A Ge atom (in GeH3; bonded to 3 H, and to Al of the surface) of the adsorbed product of the step GeH4 → GeH3* + H* on clean Al(111) (coverage 0.91 per nm²) was studied in RPBE ΔSCF on r2SCAN+rVV10 geometries (remark: not checked against measurements; a 3p hole stands in for the 3d one; the product may have lower forms), where its work-function-corrected Ge 3d5/2 binding energy shift vs. Ge with 4 bonded H neighbours in GeH4 vapour (Φ of the adsorbate-free surface added) equals -3.67 eV.